[rev-vdW-DF2] CH3CNH adsorbed on Rh(111): d_min(C–Rh), adsorbate C to surface Rh = 2.00 Å, d_min(N–Rh), adsorbate N to surface Rh = 2.04 Å, d_C–H of the adsorbed species = 1.10 Å, d(C–C) in the adsorbate = 1.50 Å, d_C–N of the adsorbed species = 1.36 Å, d_N–H of the adsorbed species = 1.03 Å